When Mo replacing In in ordered In0.125Al0.875N (Cm, monoclinic) (ordered alloy, chemical potentials referenced to the elemental phases) is calculated with r²SCAN with HSE06 band edges (remark: not checked against measurements), the ΔHf (EF = E_VBM + Eg/2) is 0.45 eV and the most stable charge state with the Fermi level at midgap is 1 e. We ran rev-vdW-DF2 with HSE06 band edges on Ta replacing Mo in 3R-molybdenum disulfide (μi = μi(pure element) for every species) (remark: not checked against measurements) and found that its ΔHf (EF = E_VBM + Eg/2) is -1.06 eV and its most stable charge state with the Fermi level at midgap is -1 e. When interstitial P in zinc-blende GaSb (F-43m) (with the pure elements as reservoirs) is calculated with HSE06 (remark: an unsure finite-size correction; not converged with the cell's size; a lower state may be missing; not checked against measurements), the ΔHf (EF = E_VBM + Eg/2) is 2.76 eV, the most stable charge state with the Fermi level at midgap is 0.00 e and the energy of formation for net charge 0 with the electron chemical potential at the VBM is 2.76 eV. We ran r²SCAN with HSE06 band edges on Ta replacing Hf in ordered Hf0.5Zr0.5O2 (Cmmm, orthorhombic) (μi = μi(pure element) for every species) (remark: not checked against measurements) and found that its ΔHf (EF = E_VBM + Eg/2) is 1.40 eV and its most stable charge state with the Fermi level at midgap is 1 e. We ran rev-vdW-DF2 with HSE06 band edges on Ru on Sb's site in rhombohedral Sb2Te3 (R-3m) (with the pure elements as reservoirs) (remark: an unsure finite-size correction; not checked against measurements) and found that its ΔHf (EF = E_VBM + Eg/2) is 0.57 eV and its most stable charge state with the Fermi level at midgap is -1 e. When Ni on In's site in In3AlAs4 (P-43m) (an ordered alloy, with the pure elements as reservoirs) is calculated with r²SCAN+rVV10 with HSE06 band edges (remark: not checked against measurements), the ΔHf (EF = E_VBM + Eg/2) is 1.79 eV and the most stable charge state with the Fermi level at midgap is -1 e. We ran HSE06 on Mo replacing Ga in cubic gallium arsenide (μi = μi(pure element) for every species) (remark: a hybrid suits this metal reservoir poorly; not checked against measurements) and found that its ΔHf (EF = E_VBM + Eg/2) is 2.73 eV, its most stable charge state with the Fermi level at midgap is 1 e, its energy of formation for net charge +1 with the electron chemical potential at the VBM is 2.05 eV, its energy of formation for net charge 0 with the electron chemical potential at the VBM is 2.91 eV and its energy of formation for net charge -1 with the electron chemical potential at the VBM is 4.05 eV. When Al replacing Si in β-silicon nitride (μi = μi(pure element) for every species) is calculated with r²SCAN with HSE06 band edges (remark: not checked against measurements), the ΔHf (EF = E_VBM + Eg/2) is -0.60 eV and the most stable charge state with the Fermi level at midgap is -1 e. When Y replacing Al in alpha-alumina (μi = μi(pure element) for every species) is calculated with rev-vdW-DF2 with HSE06 band edges (remark: not checked against measurements), the ΔHf (EF = E_VBM + Eg/2) is 1.28 eV and the most stable charge state with the Fermi level at midgap is 0.00 e. When Zr replacing Ge in α-quartz germanium dioxide (μi = μi(pure element) for every species) is calculated with r²SCAN with HSE06 band edges (remark: not checked against measurements), the ΔHf (EF = E_VBM + Eg/2) is -4.67 eV and the most stable charge state with the Fermi level at midgap is 0.00 e. We ran HSE06 on interstitial W in zinc-blende BP (F-43m) (with the pure elements as reservoirs) (remark: a lower state may be missing; a hybrid suits this metal reservoir poorly; not checked against measurements) and found that its ΔHf (EF = E_VBM + Eg/2) is 7.09 eV, its most stable charge state with the Fermi level at midgap is 0.00 e, its energy of formation for net charge +2 with the electron chemical potential at the VBM is 6.09 eV, its energy of formation for net charge +1 with the electron chemical potential at the VBM is 6.34 eV and its energy of formation for net charge 0 with the electron chemical potential at the VBM is 7.09 eV. We ran r²SCAN with HSE06 band edges on Ru replacing Zr in monoclinic zirconia (P21/c, monoclinic) (μi = μi(pure element) for every species) (remark: not checked against measurements) and found that its ΔHf (EF = E_VBM + Eg/2) is 9.10 eV and its most stable charge state with the Fermi level at midgap is 0.00 e. We ran rev-vdW-DF2 with HSE06 band edges on Y replacing Zr in orthorhombic perovskite lead zirconate (Pbam, orthorhombic) (μi = μi(pure element) for every species) (remark: not checked against measurements) and found that its ΔHf (EF = E_VBM + Eg/2) is 0.72 eV and its most stable charge state with the Fermi level at midgap is -1 e. When Cu replacing Y in bixbyite yttrium oxide (Wyckoff site 8a, coordination number 6 with O ligands, mean distance 2.28 Å, each chemical potential equal to the energy per atom of the pure element) is calculated with r²SCAN with HSE06 band edges (remark: not checked against measurements), the ΔHf (EF = E_VBM + Eg/2) is 9.07 eV and the most stable charge state with the Fermi level at midgap is -1 e. When Sc replacing Si in sinoite (disilicon dinitride oxide) (μi = μi(pure element) for every species) is calculated with HSE06 (remark: a lower state may be missing; a hybrid suits this metal reservoir poorly; not checked against measurements), the ΔHf (EF = E_VBM + Eg/2) is 0.08 eV, the most stable charge state with the Fermi level at midgap is -1 e, the energy of formation for net charge +1 with the electron chemical potential at the VBM is 2.40 eV, the energy of formation for net charge 0 with the electron chemical potential at the VBM is 2.57 eV, the energy of formation for net charge -1 with the electron chemical potential at the VBM is 3.38 eV and the energy of formation for net charge -3 with the electron chemical potential at the VBM is 15.77 eV. We ran rev-vdW-DF2 with HSE06 band edges on interstitial Cr in HfO2 (Pca21) (with the pure elements as reservoirs) (remark: a lower state may be missing; not checked against measurements) and found that its ΔHf (EF = E_VBM + Eg/2) is 3.35 eV and its most stable charge state with the Fermi level at midgap is 3 e.